BaMgAg<sub>2</sub>In (I-4m2), Sr<sub>Ba</sub>, 1 in 5; r2SCAN+SOC; density of states N(E) averaged over approximately E<sub>F</sub> ± 0.4 eV: 0.539 states/eV per atom
ScInSe2 (R3m), (11-20) surface, 3.8 Å film; hybrid DFT (HSE06); calculated E<sub>gap</sub>: 2.66 eV
LaCu<sub>10</sub>In (Pmmm), Pt<sub>Cu</sub> (site 3 of 5), 1 in 20; DFT (r2SCAN); substitutional energy: -1.04 eV
D022 NbPd<sub>3</sub> (I4/mmm), Sr<sub>Nb</sub>, 1 in 9; mBEEF; density of states N(E) averaged over approximately E<sub>F</sub> ± 0.4 eV: 0.452 states/eV per atom
Fe3Ga2 (R-3m), (10-11) surface, 13.5 Å film; DFT (PBEsol); surface energy γ: 1.99 J/m2
Zn<sub>3</sub>Mo<sub>2</sub>O<sub>9</sub> (P2<sub>1</sub>/m), Pb<sub>Mo</sub> (site 2 of 2), 1 in 4; DFT (PBEsol) (remark: doubtful: the moment doesn't fit the electron count, so bands are partly filled on this k-mesh); net magnetic moment of the simulation cell (spin only): 1.257 μ_B; largest on-site spin moment: 0.230 μ_B
SrCl<sub>4</sub> (P-1); MACE-MPA-0 (machine-learned potential) (remark: without LO-TO splitting); top zone-centre optical mode: 387 1/cm
(11-20)-oriented ordered Rb<sub>0.5</sub>K<sub>0.5</sub>AgTe surface (P-3m1), 9.5 Å film; DFT (r2SCAN); calculated E<sub>gap</sub>: 1.97 eV
Cu<sub>3</sub>AsS<sub>4</sub> (P-43m), Sn<sub>Cu</sub>, 1 in 12; v2-sregTM; density of states N(E) averaged over approximately E<sub>F</sub> ± 0.4 eV: 0.406 states/eV per atom
Ta<sub>3</sub>B<sub>2</sub> (P4/mbm), Ir<sub>Ta</sub> (6-fold site), 1 in 18; hybrid DFT (HSE06); substitutional energy: 1.86 eV
(110)-oriented NaCl-type PuBi surface, 11.1 Å film; PET-OMat-S (machine-learned potential) (remark: not the ground state); surface energy γ: 0.77 J/m2
CuSiF<sub>6</sub> (P-1); hybrid DFT (HSE06); largest on-site spin moment: 0.873 μ_B